formula; symmetry; case; method; remark; result
La2Hf2O7 (amorphous); -; reaction Hf-O + H2 → Hf-H + H-O of one molecule with one Hf-O bond, minimum over the sampled bonds of this type; r2SCAN+rVV10; "this method missed its lab check on reaction energies; a learned potential made the glass; the search is unsure in glasses with a metal; the energy may include a settling of the glass"; reaction energy ΔE referenced to the isolated molecule and the bare glass, negative if favorable -0.02 eV
fluorine interstitial defect in amorphous In-Ga-Zn oxide of metal composition In:Ga:Zn = 5:1:6; -; site hosting it as a fluoride ion at q = -1, F bound to Ga, In and Zn at 2.02, 2.33 and 2.45 Å respectively, Fermi energy at the conduction band edge, ½F2 reference; HSE06 (relaxed in HSE06); "a learned potential made the glass; not checked against measurements; one site in one model; includes a lasting rearrangement of the glass"; formation energy in charge state -1 -3.13 eV
amorphous Si3N4 with 4.3 NH2 and 4.3 NH per nm²; -; band of the antisymmetric N-H stretch of weakly hydrogen-bonded NH2 bonded to Si (one mode per cell) at the reacting site after the step N-H* + HfCl4 → N-HfCl3* + HCl, 1.2 nm² cell; rev-vdW-DF2; "not checked against measurements; one small patch, and a learned potential made the glass; the product may have lower forms"; integrated IR absorption intensity per cell, polarised along the surface normal 0.0 km/mol
hexagonal VN; P-6m2, no. 187; calcium diffusion via vacancies, on the V sublattice, in a pair with one V vacancy; r2SCAN; "not checked against measurements; a structure wasn't relaxed in its final electronic state; activation energies built on it missed their lab check"; "in-plane migration barrier, (001) plane 2.53 eV; upper bound on the migration barrier for three-dimensional diffusion 2.89 eV; maximum saddle-point energy of the dopant-moving jumps, with the lowest dopant–vacancy pair as zero 0.68 eV"